DFT results

compound	space group	system	method	remark	result
gas-phase dissociative ionization e⁻ + Sn(O)Me2 → SnMe2⁺ + O + 2 e⁻	-	-	CCSD(T)//ωB97X-D3(BJ)	not checked against measurements	thermochemical threshold energy at 0 K 11.49 eV
gas-phase reaction AlH2(OiPr) → AlH2 + OiPr	-	-	PBE0-D3(BJ)	-	Al-O distance to the leaving ligand in the reactant 1.687 Å; total Wiberg-Mayer bond order to the leaving ligand 0.84; relaxed force constant of the bond that breaks 408 N/m; Bader charge on the leaving ligand in the reactant -0.84 e; electronic dissociation energy to unrelaxed fragments 483 kJ/mol
free pair of neutral potassium and lutetium atoms	-	lowest electronic state found, head-on collision, vs. center-of-mass energy	scalar-relativistic LDA	not checked against measurements	distance of closest approach (at 1000 eV) 0.594 Å; distance of closest approach (at 3000 eV) 0.4242 Å
amorphous WO3 with 4.1 OH per nm² (a model of tungsten's native oxide)	-	reaction Ru(cymene)(chd) → Ru(cymene)* + chd (Ru(cymene)(chd) = (1,3-cyclohexadiene)(p-cymene)ruthenium), 1.46 nm² cell	optB88-vdW//r2SCAN+rVV10	not checked against measurements; one patch of a glass that a learned potential made	reaction energy (from the separated reactants to the separated products) -0.02 eV
9R metallic lithium	-	-	RPBE	not checked against measurements	product ρλ of resistivity and mean free path (constant mean free path, along a) 9.88 ×10⁻¹⁶ Ω m²; product ρλ of resistivity and mean free path (constant mean free path, along c) 9.72 ×10⁻¹⁶ Ω m²; product ρλ of resistivity and mean free path (constant mean free path, averaged over directions) 9.82 ×10⁻¹⁶ Ω m²
single Rh atom on free-standing pristine h-BN monolayer	-	at the relaxed adatom position	r2SCAN+rVV10	this method missed its lab check	distance from the sheet's mid-plane 1.97 Å
Ta(NtBu)(NMe2)3 adsorbed on hydroxylated α-Al2O3(0001), with 15.3 bridging OH per nm²	-	adsorbed as the whole molecule, 0.73 per square nanometre	r2SCAN+rVV10	-	deformation energy of the surface 0.30 eV; deformation energy of the adsorbate 0.96 eV; interaction energy of the deformed adsorbate and surface -2.38 eV; nonlocal dispersion term of the adsorption energy -0.98 eV
elementary step SiN(CH₃)₂* + * → N(CH₃)₂* + Si* on Mo(111)	-	-	RPBE//rev-vdW-DF2	-	activation barrier from the adsorbed reactant 0.28 eV
the gas-phase ligand exchange Ni(tmeda)Cl2 + AlH3 → NiH(tmeda)Cl + AlH2Cl	-	tmeda: tetramethylethylenediamine	r2SCAN-D4//ωB97X-D3(BJ)	not checked against measurements; a ground state's spin is unsure	reaction enthalpy at 298 K 0.1 kJ/mol
wurtzite-type GaN with calcium substituted on 16.7% and hafnium on 16.7% of the cation sites	-	(0001) film, 0% biaxial strain, one Ga₃₂Ca₈Hf₈N₄₈ SQS	r2SCAN+rVV10	-	density 6.274 g/cm³; effective polar phonon frequency (perpendicular to c) 494 cm-1; effective polar phonon frequency (along c) 429 cm-1
hexagonal vanadium disilicide (VSi₂)	P6₂22	isolated [21̄1̄0] nanowire with a diameter of 0.65 nm, made, modeled as a periodic V₄Si₈ cell of 12 atoms	r2SCAN	partly reconstructed from the ideal cut; magnetic here, unlike the bulk, perhaps spuriously; functionals differ widely on its moments	density of states at the Fermi level 0.221 states/(eV atom)
reaction SiH3I* → SiH3* + I* on Si-terminated ZrSi2(021) (axes c < a < b)	-	-	RPBE//rev-vdW-DF2	-	activation barrier from the adsorbed reactant 0.08 eV; energy of the transition state relative to the gas-phase reactant 0.16 eV
clean Si(100)-p(2×2) with buckled dimers	-	C atom (bonded to 3 H and C; one of 2 alike) of intact adsorbed HNEt2, coverage = 0.85/nm2	r2SCAN ΔSCF on r2SCAN+rVV10 geometries	not checked against measurements	core-level C 1s binding-energy shift (relative to C bonded to 3 H and C in gaseous HNEt2) 0.12 eV; initial-state part of the C 1s shift (relative to C bonded to 3 H and C in gaseous HNEt2) 1.72 eV; final-state (screening) part of the C 1s shift (relative to C bonded to 3 H and C in gaseous HNEt2) -1.60 eV
Al3Sc	Pm-3m	interstitial Sc	RPBE + transition-state theory with r2SCAN vibrations	the same calculation in r2SCAN missed its lab check on diffusion in compounds; its lowest form is Sc on Al's site plus Al interstitial	log10 of the defect's own diffusion coefficient in cm²/s at 300 °C -9.0
the gas-phase ion-pair formation e⁻ + MoMeF2 → MoMeF⁺ + F⁻ + e⁻	-	-	B2GP-PLYP-D3(BJ)//ωB97X-D3(BJ)	not checked against measurements	thermochemical threshold energy at 0 K 10.10 eV
gaseous Sn(OtBu)3	-	name: tris(tert-butoxo)tin	binary-encounter-Bethe (BEB) theory on Hartree-Fock orbitals with an ωB97M-V threshold	not checked against measurements	electron-impact ionization rate coefficient (Maxwellian electrons, kT = 2 eV) 5.8e-16 m³/s; electron-impact ionization rate coefficient (Maxwellian electrons, kT = 3 eV) 5.2e-15 m³/s; electron-impact ionization rate coefficient (Maxwellian electrons, kT = 5 eV) 4e-14 m³/s; electron-impact ionization rate coefficient (Maxwellian electrons, kT = 10 eV) 2.3e-13 m³/s
amorphous InGaZnO4 (cooled at 3 K/ps)	-	96 O atoms, defect-free, quenched sample 7	r2SCAN	not checked against measurements; a learned potential made the glass	mean initial-state O 1s binding-energy shift (of the 5 bonded to 2 Ga and 1 Zn, relative to the mean of all) 0.19 eV; mean initial-state O 1s binding-energy shift (of the 7 bonded to 1 Ga and 2 Zn, relative to the mean of all) -0.34 eV; mean initial-state O 1s binding-energy shift (of the 12 bonded to 2 In and 1 Ga, relative to the mean of all) -0.29 eV; mean initial-state O 1s binding-energy shift (of the 5 bonded to 2 In, 1 Ga and 1 Zn, relative to the mean of all) 0.02 eV; mean initial-state O 1s binding-energy shift (of the 5 bonded to 2 In and 2 Zn, relative to the mean of all) 0.13 eV; mean initial-state O 1s binding-energy shift (of the 5 bonded to 3 In and 1 Ga, relative to the mean of all) 0.26 eV
cubic elemental silver (Ag)	Fm3̄m	cleavage fracture on (100) planes, cleaved between atomic layers spaced 2.05 Å apart	r2SCAN	-	rigid separation energy (at a rigid opening of 0.15 Å) 0.054 J/m²; rigid separation energy (at a rigid opening of 0.3 Å) 0.185 J/m²; rigid separation energy (at a rigid opening of 0.45 Å) 0.356 J/m²; rigid separation energy (at a rigid opening of 0.6 Å) 0.543 J/m²; rigid separation energy (at a rigid opening of 0.8 Å) 0.789 J/m²; rigid separation energy (at a rigid opening of 1.05 Å) 1.065 J/m²
amorphous mixed oxide of indium, gallium and zinc in the atomic proportions 1:1:4	-	O atom (bonded to 1 In, 1 Ga and 2 Zn; 2.92 Å from the defect) at an O vacancy holding one H (charge +1; as H on metal; the missing O was bonded to 1 Ga and 2 Zn; nearest metals Ga at 1.7 Å, Zn at 1.9 Å, Zn at 2.9 Å, Ga at 3.4 Å and Zn at 3.4 Å)	r2SCAN	such values missed their lab check; a learned potential made the glass	quadrupole coupling C_Q of ¹⁷O 3.64 MHz; field-gradient asymmetry η 0.43
a single Ir adatom at an A step (with a square microfacet), with Zn in every second site of its edge, of Ir(111)	-	-	transition-state theory on PBEsol with r2SCAN+rVV10's prefactor	the same calculation in r2SCAN+rVV10 missed its lab check on barriers; the adatom is metastable, as it's lower once it enters or rearranges the surface; the added element's arrangement is assumed	rate per path of hopping on the terrace (25 °C) 2900 s⁻¹; rate per path of hopping on the terrace (100 °C) 180000 s⁻¹; rate per path of hopping on the terrace (250 °C) 2.1e+07 s⁻¹; rate per path of hopping on the terrace (400 °C) 2.9e+08 s⁻¹
hexagonal Ti₂AlC	P6₃/mmc	migration of the O interstitial, 1 bar O₂ atmosphere, fastest transport direction, lying in the (001) plane, ideal dilute solution assumed, compound formation excluded	r2SCAN+rVV10 + harmonic transition-state theory on rescaled r2SCAN geometries and vibrations	not checked against measurements; one saddle of the network is mostly a move of host atoms, with an assumed prefactor; reaching this path from the most stable site may cost more; beyond the dilute limit, so only a formal value	log10 of the permeability in atoms/(m s) (100 °C) 54.2; log10 of the permeability in atoms/(m s) (400 °C) 38.0; log10 of the permeability in atoms/(m s) (800 °C) 30.6
hexagonal wurtzite AlN having Mg on 6.25% of its cation sites and compensating vacancies on 2.08% of its N sites	-	zero stress, one Al₄₅Mg₃N₄₇ special quasirandom structure (SQS), single-domain	r2SCAN	the same calculation in r2SCAN+rVV10 missed its lab check	piezoelectric constant d33 6.1 pm/V; piezoelectric constant d31 -2.4 pm/V; piezoelectric constant d15 -2.8 pm/V; piezoelectric constant d33,f of a clamped film (along c) 4.66 pm/V
pristine (100) surface of TiN	-	reaction [C2H6N]* + RuCp2 → C5H5* + [C2H6N]Ru(C5H5) (RuCp2 = bis(cyclopentadienyl)ruthenium) at a full inhibitor layer of bis(dimethylamino)dimethylsilane (bound by SiMe2(NMe2)2 → SiC4H12N* + C2H6N*; 1.1 per nm²), less one molecule per cell,, A = 1.78 nm² per cell	optB88-vdW//r2SCAN+rVV10	not checked against measurements; from a constrained structure, not a true saddle	transition-state energy (relative to the separated reactants) 3.34 eV; activation barrier (from the adsorbed state) 4.23 eV
the gas-phase dissociative electron attachment e⁻ + Sn(O)Me2 → SnMe2 + O⁻	-	-	CCSD(T)//ωB97X-D3(BJ)	not checked against measurements	thermochemical threshold energy at 0 K 2.33 eV
α-cristobalite SiO2(101) with 4.9 single silanols per nm²	-	N atom (in C4H13N2OSn; bonded to 2 C and Sn; one of 2 alike) of the adsorbed product of the step O-Sn(NMe2)3* + H2O → O-Sn(NMe2)2(OH)* + HNMe2 (earlier: Sn(NMe2)4 binds at O-H and loses NMe2 as HNMe2), coverage 0.61 per nm²	r2SCAN+rVV10	the product may have lower forms	bond length N-C 1.46 Å; bond length N-Sn 2.01 Å; height above the adsorbate-free surface's top heavy atom 2.5 Å
N in place of O at the 180° domain wall on (110) in polar orthorhombic (Pca21) Hf0.5Zr0.5O2	-	with the tetragonal pattern reversed and the polar layers in register, cations ordered in planes that alternate along c, charge -1, defect at (0.25, 0.25, 0.25) of the non-polar parent's cell, 4-fold O site, one defect per 74 Å² of wall, wall moving with oxygen crossing the cation plane	PBEsol on r2SCAN+rVV10 geometries	not checked against measurements; depends on the cell's width	barrier for the same area of wall without the defect 0.256 eV
ZrSiO4	I41/amd	Ge on Si's site, with the pure elements as reservoirs	HSE06	not checked against measurements	formation energy with Fermi level in mid gap 3.86 eV; most stable charge with Fermi level in mid gap 0.00 e; formation energy with Fermi level at valence band top (charge 0) 3.86 eV
wurtzite GaN	P63mc	W on Ga's site	r2SCAN	-	distance from the W atom to its nearest neighbour, N (charge +3) 1.88 Å; displacement of the W atom from the lattice site (charge +3) 0.04 Å; distance from the W atom to its nearest neighbour, N (charge +2) 1.93 Å; displacement of the W atom from the lattice site (charge +2) 0.07 Å; distance from the W atom to its nearest neighbour, N (charge +1) 1.99 Å; displacement of the W atom from the lattice site (charge +1) 0.10 Å
β-gallia	-	Cr in an interstitial position	r2SCAN	a lower state may be missing	local moment on the Cr atom (charge +1, in its PAW sphere) 3.55 μB; local moment on the Cr atom (charge 0, in its PAW sphere) 3.10 μB
gas-phase dissociative ionization e⁻ + Y(MeCp)2 → Y(MeCp) + MeCp⁺ + 2 e⁻	-	-	r2SCAN-D4//ωB97X-D3(BJ)	not checked against measurements; a ground state's spin is unsure	thermochemical threshold energy at 0 K 12.18 eV
single Cd atom on free-standing ML h-BN with an B-rich 5-7 tilt grain boundary (B-B bonds, misorientation 21.8°)	-	adsorbed from above	r2SCAN+rVV10	this method missed its lab check	height above the sheet's mid-plane 3.02 Å
an isolated pair of neutral P and Sn atoms	-	lowest electronic state found, relative to the separate atoms	scalar-relativistic PBE0	not checked against measurements	interaction energy (0.6 Å apart) 816.5 eV; interaction energy (0.7 Å apart) 497.5 eV; interaction energy (0.8 Å apart) 299.8 eV; interaction energy (0.9 Å apart) 184.5 eV; interaction energy (1 Å apart) 117.4 eV; interaction energy (1.1 Å apart) 76.75 eV